At the harmonic transition-state theory on rev-vdW-DF2 level, decomposition of adsorbed Mo(CO)₂ to adsorbed Mo(CO) and adsorbed CO on the Mo(111) surface (remark: this method missed its lab check on barriers; the saddle has no imaginary mode on a rigid slab) shows a log10 of the forward rate constant in s⁻¹ (200 °C) of 9.4, a log10 of the forward rate constant in s⁻¹ (300 °C) of 10.2, a log10 of the forward rate constant in s⁻¹ (400 °C) of 10.7 and a log10 of the backward rate constant in s⁻¹ (300 °C, per site at unit coverages) of 10.1.

At the harmonic transition-state theory on RPBE//rev-vdW-DF2 level, CCHCH₂CCCH₂CHC* → CCHCH₂CCCHCHC* + H* on Ir(211) shows a log10 of the forward rate constant in s⁻¹ (200 °C) of 9.9, a log10 of the forward rate constant in s⁻¹ (300 °C) of 10.5, a log10 of the forward rate constant in s⁻¹ (400 °C) of 11.0 and a log10 of the backward rate constant in s⁻¹ (300 °C, per site at unit coverages) of 2.8.

According to harmonic transition-state theory on rev-vdW-DF2, NH₂* + O* → NH* + OH* on the Si-terminated PtSi(011) surface (b < a < c) (remark: this method missed its lab check on barriers; the surface itself rearranges) has a log10 of the forward rate constant in s⁻¹ (200 °C, per site at unit coverages) of 9.1, a log10 of the forward rate constant in s⁻¹ (300 °C, per site at unit coverages) of 9.7, a log10 of the forward rate constant in s⁻¹ (400 °C, per site at unit coverages) of 10.1 and a log10 of the backward rate constant in s⁻¹ (300 °C, per site at unit coverages) of 12.4.

At the harmonic transition-state theory on rev-vdW-DF2 level, CHNH₂* → CHNH* + H* on Ru(101̄1) (remark: this method missed its lab check on barriers) shows a log10 of the forward rate constant in s⁻¹ (200 °C) of 7.4, a log10 of the forward rate constant in s⁻¹ (300 °C) of 8.4, a log10 of the forward rate constant in s⁻¹ (400 °C) of 9.1 and a log10 of the backward rate constant in s⁻¹ (300 °C, per site at unit coverages) of 0.4.

According to harmonic transition-state theory on RPBE//rev-vdW-DF2, the reaction CHCHCO* → CHCHC* + O* on Rh(211) has a log10 of the forward rate constant in s⁻¹ (200 °C) of 1.5, a log10 of the forward rate constant in s⁻¹ (300 °C) of 3.4, a log10 of the forward rate constant in s⁻¹ (400 °C) of 4.8 and a log10 of the backward rate constant in s⁻¹ (300 °C, per site at unit coverages) of -0.8.

At the harmonic transition-state theory on RPBE//rev-vdW-DF2 level, bond scission in CH₃CH* yielding CH₂CH* + H* on hexagonal MoSi₂(101̄1) terminated by Si atoms shows a log10 of the forward rate constant in s⁻¹ (200 °C) of 1.0, a log10 of the forward rate constant in s⁻¹ (300 °C) of 3.0, a log10 of the forward rate constant in s⁻¹ (400 °C) of 4.5 and a log10 of the backward rate constant in s⁻¹ (300 °C, per site at unit coverages) of 6.1.

At the harmonic transition-state theory on RPBE//rev-vdW-DF2 level, the reaction Ti(C6H6)* → Ti* + C6H6* on Si-terminated C54-TiSi2(111) (remark: only an estimate, as no saddle converged) shows a log10 of the forward rate constant in s⁻¹ (200 °C) of 0.9, a log10 of the forward rate constant in s⁻¹ (300 °C) of 3.1, a log10 of the forward rate constant in s⁻¹ (400 °C) of 4.6 and a log10 of the backward rate constant in s⁻¹ (300 °C, per site at unit coverages) of 11.7.

According to harmonic transition-state theory on r²SCAN+rVV10//rev-vdW-DF2, the reaction Al(CH3CH(CH2)CH3)2(Cp)* → Al(CH3CH(CH2)CH3)(Cp)* + CH3CH(CH2)CH3* on Al-terminated Al3Ti(110) (remark: the same calculation in rev-vdW-DF2 missed its lab check on barriers; the path may rise further; only an estimate, as no saddle converged) has a log10 of the forward rate constant in s⁻¹ (200 °C) of 4.8, a log10 of the forward rate constant in s⁻¹ (300 °C) of 6.2, a log10 of the forward rate constant in s⁻¹ (400 °C) of 7.1, a log10 of the backward rate constant in s⁻¹ (300 °C, per site at unit coverages) of -0.5 and a log10 of the reaction probability per collision from the gas (300 °C) of -5.4.

At the harmonic transition-state theory on r²SCAN+rVV10//rev-vdW-DF2 level, the reaction Al(N(CH3)2)(Cp)* → Al(Cp)* + N(CH3)2* on Al-terminated θ-CuAl2(001) (remark: the same calculation in rev-vdW-DF2 missed its lab check on barriers) shows a log10 of the forward rate constant in s⁻¹ (200 °C) of 3.2, a log10 of the forward rate constant in s⁻¹ (300 °C) of 5.1, a log10 of the forward rate constant in s⁻¹ (400 °C) of 6.3 and a log10 of the backward rate constant in s⁻¹ (300 °C, per site at unit coverages) of 7.2.

At the harmonic transition-state theory on rev-vdW-DF2 level, *SiH₃OCH(CH₂N(CH₃)₂)(CH₃) dissociation to *dmap + *SiH₃ on the Si termination of NiSi₂(111) (dmap: 1-dimethylamino-2-propoxide) (remark: this method missed its lab check on barriers; it probably has a faster way to split) shows a log10 of the forward rate constant in s⁻¹ (200 °C) of 6.7, a log10 of the forward rate constant in s⁻¹ (300 °C) of 7.5, a log10 of the forward rate constant in s⁻¹ (400 °C) of 8.1, a log10 of the backward rate constant in s⁻¹ (300 °C, per site at unit coverages) of -1.1 and a log10 of the reaction probability per collision from the gas (300 °C) of -3.4.